Calculated properties

Co2Ga2Sn (P-3m1) by r²SCAN -> states at the Fermi level 0.55 per eV per atom
La2AgAl4Si3 (P-4m2) by r²SCAN -> states at the Fermi level 0.37 per eV per atom
PdAg2Au (I4/mmm) by r²SCAN -> states at the Fermi level 0.28 per eV per atom
tetragonal Sr2PtAu3In4 (P-4m2, tetragonal) by r²SCAN -> states at the Fermi level 0.46 per eV per atom
orthorhombic Ca3Cu2 (Cmc21, orthorhombic) by r2SCAN+rVV10 -> states at the Fermi level 0.64 per eV per atom
cubic CuAu3 (Pm-3m, cubic) by r²SCAN -> states at the Fermi level 0.27 per eV per atom
hexagonal ScPd2Al (P63/mmc, hexagonal) by r²SCAN -> states at the Fermi level 0.68 per eV per atom
hexagonal Sc7Pt3 (P63mc, hexagonal) by r²SCAN -> states at the Fermi level 1.22 per eV per atom
BaAu2Ga3 (P6/mmm) by r²SCAN -> states at the Fermi level 0.37 per eV per atom
rhombohedral Ba5La3Te8 (R-3m, rhombohedral) by r2SCAN+rVV10 -> states at the Fermi level 0.44 per eV per atom
orthorhombic Ti2Rh3Pd3 (Pmmm, orthorhombic) by r²SCAN -> states at the Fermi level 0.90 per eV per atom
Ca2Pd3Sb4 (I4/mmm) by r²SCAN -> states at the Fermi level 0.41 per eV per atom
monoclinic CuAu2Br6 (P21/c, monoclinic) by r2SCAN+rVV10 -> states at the Fermi level 0.064 per eV per atom
triclinic MgW4O12 (P1, triclinic) by r2SCAN+U -> states at the Fermi level 0.092 per eV per atom
orthorhombic U3Fe2Ge7 (Cmmm, orthorhombic) by r²SCAN -> states at the Fermi level 0.60 per eV per atom
orthorhombic Sr2SeBr2F (Ibam, orthorhombic) by r2SCAN+rVV10 -> states at the Fermi level 0.17 per eV per atom